First-principles data

At the harmonic transition-state theory on optB88-vdW//rev-vdW-DF2 level, the dissociation of adsorbed HCOOH into adsorbed HCOO and H on CO-precovered Rh(111) (6.0 CO per nm²) (in-plane cell area 1.01 nm²) (remark: the same calculation in rev-vdW-DF2 missed its lab check on clean surfaces' barriers) shows a log10(k1/s⁻¹), forward step, T = 200 °C of 7.7, a log10(k1/s⁻¹), forward step, T = 300 °C of 8.4, a log10(k1/s⁻¹), forward step, T = 400 °C of 9.0 and a 300 °C reverse rate constant per site at unit coverages, log10(k/s⁻¹) of 5.2.
At the ωB97M-V//ωB97X-D3(BJ) level, gaseous GaMe(SiMe3) (name: methyl(trimethylsilyl)gallium) shows an RMS radius of the excess-electron orbital in the relaxed anion of 2.3 Å.
At the RPBE + transition-state theory with r2SCAN vibrations level, the Si adatom on Si-terminated MnP-type IrSi(011) (ideal cut, lowest-energy termination) (remark: the same calculation in r2SCAN missed its lab check on pure metals' adatoms; the perfect crystal would probably distort at 0 K; the crystal distorts easily, so it may depend on the cell) shows a log10 of the defect diffusivity perpendicular to [100] in cm²/s at 300 °C of -6.6.
At the rev-vdW-DF2 level, the reaction Mo(CO)6* → Mo(CO)5* + CO* on Mo(110) precovered with 4.6 H per nm² (1.75 nm² cell) shows a TS Mo···C distance (bond cleavage) of 2.75 Å, a magnitude of the imaginary frequency at the transition state in the rigid-slab approximation of 37 cm-1, a net QTAIM charge on the adsorbate in the transition state of -2.93 e and a zero-point energy contribution to the forward activation barrier of 0.00 eV.